Calculated properties

| crystal | space group | theory | remark | formation energy per atom [eV per atom] |
|---|---|---|---|---|
| trigonal TiZn₂ | P3̄m1 | vdW-DF3-opt2 | - | -0.15 |
| monoclinic Ca₅As₇P | Cm | PBEsol | - | -0.85 |
| tetragonal BeMgSn₂Sb₄ | I4̄2m | SCAN | - | -0.06 |
| KInSiGeO6 | C2 | PBEsol+D3 | doubtful: it includes the strain energy of another functional's geometry | -2.11 |
| monoclinic Lu₂TaNbSe₈ | C2 | r²SCAN | - | -1.23 |
| Zr3AuZn2 | P4mm | r²SCAN+D3(BJ)-ATM+SOC | - | -0.34 |
| cubic ZrCoZnIn | F4̄3m | r²SCAN | - | -0.19 |
| orthorhombic La₂PtCuZn₄ | Amm2 | HSE06 | - | -0.57 |
| monoclinic TaVSi₄ | Cm | PBEsol | - | -0.16 |
| Ru2Si3 | I4/mmm | rev-vdW-DF2 | - | -0.33 |
| tetragonal LuRu₂Ga₂B | P4/mmm | HSE06 | doubtful: it includes the strain energy of another functional's geometry | -0.69 |
| orthorhombic Y₂PtCu | Amm2 | r²SCAN+SOC | - | -0.83 |